Simulation summary

Calculations on SrAl4O7 in C2/c (+1% biaxial strain in the (001) plane) with r²SCAN yield a strain energy per atom of 1.752 meV atom⁻¹ and an average in-plane stress (tensile positive) of 2.102 GPa.
Calculations on SrNiF6 in R-3m with HSE06 yield a calculated smallest direct gap of 4.104 eV.